compound; space group; system; method; bulk modulus K [GPa]
ordered PdAl0.5Ga0.5; P4/mmm; 2/2 superlattice; DFT-r2SCAN; 161